DFT results

LDA (VWN) gives rhombohedral EuZnTe2 (R-3m, rhombohedral) an average Fermi velocity of 1.331 10⁵ m/s and a largest on-site spin moment of 6.769 μB.